## tetragonal GaAgS2
PBE0 results
enthalpy of formation: -0.65 eV atom⁻¹
measured: formation enthalpy = -0.7846 eV/atom (298 K, EMF)